First-principles data

With DFT-LDA, we obtain for Au2Al5 in I4/mmm (P = 8 GPa) a calculated electronic band gap of 0.00 eV.